A neutral Mo vacancy (next to 3 S and 3 Se) in MoVS3Se (P3m1) (36-atom cell, from the pure elements) was studied in MACE-MPA-0 (machine-learned potential) (remark: doubtful: it includes the strain energy of another functional's geometry), where its formation energy E_f equals 4.31 eV.
AsBr6Fr2Na (#225) was studied in HSE, where its lattice parameter along the a axis equals 11.25 Å, its density ρ equals 4.769 g cm⁻³, its nearest-neighbor distance averaged over all atoms equals 2.950 Å and its shortest interatomic distance d_min equals 2.651 Å.
a SSe2Zn3(100) slab (#119) (3.9 Å thick layer) was studied in HSE, where its IP equals 6.43 eV.
A neutral zirconium-on-iodine antisite defect (site 2 of 2) in I6RuZr (#157) (24 atoms per supercell, pure elements as reference) was studied in rVV10, where its formation energy E_f equals 2.80 eV.